First-principles data

CsK3Cl4 (11-20) surface in R-3m, 11.6 Å film by PBE => theoretical electronic band gap 4.24 eV